## IrAl (Pm-3m), unsupported (111) film with a thickness of 1.12 nm, made, 13 atomic layers, Al-terminated on both sides, T = 300 K, transport along [1-21]
RPBE on rescaled r2SCAN geometries results
remark: not checked against measurements
Sharvin conductance per unit width: 7.47 G₀/nm
area-specific ballistic conductance G_bal/A: 0.509 ×10¹⁵ S/m²
ballistic conductance per area normalized to the bulk value: 1.56
ratio of electrical conductivity to that of the bulk for a common constant relaxation time: 1.18

## amorphous SiO2 with 4.1 OH per 100 Å² of surface, reaction O-H* + Ru(tmm)(CO)3 → O-Ru(CO)3(tmm·H)* (Ru(tmm)(CO)3 = tricarbonyl(trimethylenemethane)ruthenium) at a full inhibitor layer of HCOOH (bound by HCOOH + OH* → CHO2* + H2O; 4.1 per nm²), less one molecule per cell,, surface cell area 1.45 nm², p = 10 Pa
transition-state theory on ωB97M-V//r2SCAN+rVV10 results
remark: not checked against measurements; one patch of a glass that a learned potential made; the product can fall back, so it assumes a further step that takes 1 s; the slab has a lower form; with estimated vibrations
log10 of net reaction events per site per second at 150 °C, disregarding competing reactions: -11.8
log10 of net reaction events per site per second at 250 °C, disregarding competing reactions: -12.3
log10 of net reaction events per site per second at 350 °C, disregarding competing reactions: -12.6

## one Cs atom on a free-standing pristine HfS2 monolayer with the octahedral 1T structure
HSE06+rVV10 on r2SCAN+rVV10 geometries results
remark: not checked against measurements; may not be converged
barrier to cross the sheet from its landing position: 8.66 eV

## freestanding (001)-oriented monoclinic ZrO2 (P21/c) thin film with a thickness of 6 cation layers, bare slab subjected to a biaxial strain of -1.5%
HSE06 on r2SCAN+rVV10 geometries results
remark: this method missed its lab check; the k-mesh can miss a band edge
mean bulk-based ionization potential (IP) of the top and bottom surfaces: 8.49 eV

## 4H-SiC, O replacing C (O_C), polytype 4H, site C_h, q = +2, N_def = 1E20 cm^-3, carrier scattering excluded
HSE06 (partly with r2SCAN force constants) + T-matrix and Boltzmann transport results
remark: the same calculation in r2SCAN missed its lab check on dopants that give free carriers
mean phonon-defect scattering rate τ⁻¹ at 2 THz from the mass perturbation V_M alone: 0.0014 ns⁻¹
mean phonon-defect scattering rate τ⁻¹ at 3 THz from the mass perturbation V_M alone: 0.0073 ns⁻¹
mean phonon-defect scattering rate τ⁻¹ at 4 THz from the mass perturbation V_M alone: 0.024 ns⁻¹
mean phonon-defect scattering rate τ⁻¹ at 6 THz from the mass perturbation V_M alone: 0.13 ns⁻¹
mean phonon-defect scattering rate τ⁻¹ at 8 THz from the mass perturbation V_M alone: 0.72 ns⁻¹
mean phonon-defect scattering rate τ⁻¹ at 12 THz from the mass perturbation V_M alone: 0.85 ns⁻¹

## the reaction Sc(CH3CH(CH2)CH3)Cl2* → Sc(CH3C(CH2)CH3)Cl2* + H* on Al/Sc-terminated Al3Sc(111)
harmonic transition-state theory on optB88-vdW//rev-vdW-DF2 results
remark: the same calculation in rev-vdW-DF2 missed its lab check on barriers; the barrier may be too low, as DFT didn't follow the whole path
log10 of the forward rate constant in s⁻¹ at 200 °C: 8.5
log10 of the forward rate constant in s⁻¹ at 300 °C: 9.3
log10 of the forward rate constant in s⁻¹ at 400 °C: 9.9
lg(k_rev/s⁻¹) at 300 °C, site-normalised, unit coverages: 6.8

## interstitial H in amorphous In-Ga-Zn-O with an In:Ga:Zn atomic ratio of 1:4:1, defect charge 0, H bridging two Zn at 1.74 and 1.76 Å, H to nearest O 2.28 Å
DFT-r2SCAN results
remark: a learned potential made the glass
Bader charge of H: -0.18 e

## (001)-(2×1) surface of Si, clean away from the reaction site, reaction SiH2Cl* → SiH2* + Cl* (decomposition of an adsorbed fragment; the group's Cl moves to a surface Si atom that is two bonds from its site, and its Si atom bonds to a surface Si atom that is bonded to its site) at neighbouring atoms of two dimers in one row (Si-SiH2Cl and Si-Cl), slab model with a 2.36 nm² lateral cell
RPBE//r2SCAN+rVV10 results
remark: not checked against measurements
ΔE_rxn, product at the best site found: -0.89 eV

## monoclinic HfO2, complex of Si replacing Hf and a N interstitial (Si_Hf–N_i), charge 0, spin 1/2, about C1 symmetry, nucleus: O with 1 N at 1.33 Å and 2 Hf at 2.14 to 2.15 Å, 1.33 Å from the atom with the most spin
DD-PBE0 on HSE06 geometries results
remark: this charge is never the stable one
a_iso(¹⁷O): -12.6 MHz
anisotropic ¹⁷O hyperfine coupling constant b (A∥ = a + 2b): -32.6 MHz
net spin within the atom's Voronoi cell: 0.180 electrons

## N-doped anatase TiO2 with 1 N on the O sublattice and 1 H at interstitial sites per 8 f.u., lowest in energy of the configurations sampled, Cm structure relaxed to zero stress, undistorted anatase axes a ≤ b
r2SCAN+rVV10 results
remark: not checked against measurements
cell parameter a: 3.767 Å
cell length b: 3.794 Å
unit-cell edge length c: 9.552 Å
volume per f.u.: 34.13 Å^3
maximum lattice angle deviation from 90°: 0.4 deg

## amorphous InGaZnO4, O atom (of a hydroxyl; neighbours Ga at 1.86 Å (which has 5 O), In at 2.17 Å (6 O); H at 1.035 Å; 1.03 Å from the defect) at interstitial H (charge +1; as a hydroxyl; nearest metals Ga at 2.3 Å, Zn at 2.6 Å, In at 2.8 Å, In at 2.9 Å and In at 3.0 Å)
DFT-r2SCAN results
remark: such values missed their lab check; a learned potential made the glass; includes a lasting rearrangement of the glass; the sign means little, as η is near 1
oxygen-17 quadrupolar coupling C_Q: 3.67 MHz
EFG asymmetry parameter η: 0.83

## Bi5Cu4S10 (C2/m), r²SCAN geometry, b < c < a setting
PBEsol + Boltzmann transport with a constant mean free path results
remark: the same calculation in r2SCAN missed its lab check; so anisotropic that a polycrystal's value can lie far from the mean
Hall carrier density at 295 K from the absolute value of the average Hall coefficient: 0.380 ×10²² cm⁻³
Hall mobility at 295 K normalized to a 1 nm mean free path: 2.62 cm²/Vs

## single Ag atom on freestanding pristine monolayer GaS
RPBE on r2SCAN+rVV10 geometries results
remark: the same calculation in r2SCAN+rVV10 missed its lab check
binding strength at the deepest site, measured from the isolated atom (positive if bound): -0.07 eV
energy at the top of the pass-through barrier, relative to the atom far from the sheet: 1.72 eV

## InAs, Sn replacing In (Sn_In), q = +1, defect density 1×10²⁰ cm⁻³, without phonon-carrier scattering
r2SCAN + T-matrix and Boltzmann transport results
remark: this method missed its lab check on dopants that give free carriers; the defect's scattering is probably a little low; the host's gap nearly or wholly closes in this functional
mode-averaged phonon-defect scattering rate at 0.5 THz with only the interatomic force constants (IFCs) perturbed: 0.0062 ns⁻¹
mode-averaged phonon-defect scattering rate at 1 THz with only the interatomic force constants (IFCs) perturbed: 0.21 ns⁻¹
mode-averaged phonon-defect scattering rate at 1.5 THz with only the interatomic force constants (IFCs) perturbed: 9.2 ns⁻¹
mode-averaged phonon-defect scattering rate at 2 THz with only the interatomic force constants (IFCs) perturbed: 13 ns⁻¹

## gas-phase ion-pair dissociation e⁻ + IF2 → IF⁺ + F⁻ + e⁻
PBE0-D3(BJ)//ωB97X-D3(BJ) results
remark: not checked against measurements
thermochemical threshold at 0 K: 9.31 eV

## B/P co-doped amorphous silica (3 B and 2 P per 14 Si, Si28B6P4O75 supercell), reaction B-O + H2O → B-OH + H-O of one molecule with one B-O bond, one site selected for a low-lying product, d(B–O) = 1.36 Å, ∠B–O–Si = 149°, attacked B with 3 O neighbors, leaving O with 1 B and 1 Si
transition-state theory on r2SCAN+rVV10 results
remark: not checked against measurements; the glass is a bond-switching model; no tunnelling or back reaction
decadic logarithm of the kinetic prefactor in s⁻¹ with the zero-point vibrational term at 25 °C: 13.5
common logarithm of the rate constant in s⁻¹ at T = 400 °C, given a molecule neighboring the bond: 3.2
log10 of the rate in s⁻¹, normalized per bond, at the equilibrium gas loading for 1 bar and 400 °C: 0.1
decadic logarithm of the kinetic prefactor in s⁻¹ with the zero-point vibrational term at 400 °C: 12.5
common logarithm of the rate constant in s⁻¹ at T = 900 °C, given a molecule neighboring the bond: 6.8
log10 of the rate in s⁻¹, normalized per bond, at the equilibrium gas loading for 1 bar and 900 °C: 2.2

## O vacancy in the vicinity of the a-InGa3Zn2O8/a-HfO2 interface, 4.0 Å from interface 2 in a-InGa3Zn2O8, coordinated by 1 Ga and 3 In
DFT-r2SCAN results
remark: one site in one model; shallow levels aren't counted; includes a wider rearrangement of the stack; a lower structure may be missing
Fermi-level-independent charge state in the band gap of amorphous InGa3Zn2O8: 2 e

## gaseous GeCl, name: chlorogermylidyne radical
ωB97M-V without VV10//ωB97X-D3(BJ) results
magnitude of the dipole moment: 1.80 D

## initially clean Al(110) after adsorption of 2.2 H atoms per nm², periodic surface cell, 0.90 nm² in area
r2SCAN+rVV10 results
remark: from a provisional projection
arithmetic mean of the H-Al ICOHP over added H atoms bonded to 1 Al: -5.40 eV
ICOBI bond index of the H–Al bonds, averaged over added H with Al coordination number 1: 0.85

## InP (F-43m), ordered alloy formed by replacing 1 out of every 8 P atoms with S, charge-neutral In8P7S cell with F-43m symmetry, sheared on the (111) plane in the [11-2] direction, remaining stresses relaxed to zero
RPBE results
shear stress based on instantaneous area at a shear strain γ of 21%: 2.45 GPa
shear stress based on instantaneous area at a shear strain γ of 24.5%: 2.59 GPa
shear stress based on instantaneous area at a shear strain γ of 28%: 2.72 GPa
shear stress based on instantaneous area at a shear strain γ of 31.5%: 2.86 GPa
shear stress based on instantaneous area at a shear strain γ of 35%: 2.96 GPa
shear stress based on instantaneous area at a shear strain γ of 38.5%: 3.04 GPa

## bulk AgCl (Fm-3m), etch reaction AgCl(s) + 2 PMe3(g) → AgCl(PMe3)2(g)
rev-vdW-DF2//r2SCAN+rVV10 results
remark: only r2SCAN+rVV10 has a lab check's verdict
total reaction energy per atom removed: -0.48 eV

## (110) twin boundary in B20 CoSi
r2SCAN + Landauer transport results
remark: this method missed its lab check on pure metals' clean boundaries; a lower structure may exist; sensitive to the cell, as the crystal has few channels; may not be converged
resistance-area product: 44.3 fΩ m²
average probability of electron reflection: 74.5 %
Landauer conductance per unit cross-sectional area: 0.01684 ×10¹⁵ S/m²

## V_O near the interface of SiO2 and Si3N4, with SiO2 on top, 4.1 Å deep in the a-SiO2 layer measured from interface 2, bonded to 2 Si
HISS results
remark: one site in one model; includes a wider rearrangement of the stack; not converged with the cell's size; the same calculation in HSE06 missed its lab check
ε(-1/-2) − E_VBM, a-Si3N4: 2.94 eV

## α-Al2O3 (R-3c), Fe interstitial (Fe_i), charge +3, spin 1/2, about Ci symmetry, nucleus: O with 4 Al at 1.85 to 1.97 Å, 3.27 Å from the atom with the most spin, mean of 2 alike
r2SCAN on HSE06 geometries results
e²qQ/h for ¹⁷O: 2.43 MHz
net spin within the atom's Voronoi cell: 0.001 electrons